{"formula": "Cd2HgZnS3Se", "sg": "Pm", "xc": "LDA", "volume [Å³ per atom]": 23}
{"formula": "HfSb2", "sg": "I4/mcm", "xc": "LDA+SOC", "electronic DOS in a window of about ±0.2 eV centered on the Fermi energy [states/eV per atom]": 0.260}
{"formula": "Sr2Au3Ga", "sg": "Pmm2", "xc": "MS0", "formation energy from the elements [eV atom⁻¹]": -0.8}
{"formula": "CrTiTaC3", "sg": "Imm2", "xc": "HISS", "electronic DOS in a window of about ±0.4 eV centered on the Fermi energy [states/eV per atom]": 0.102, "spin polarization ratio near the Fermi energy [%]": 8.99, "maximum local spin moment [μ_B]": 2.580}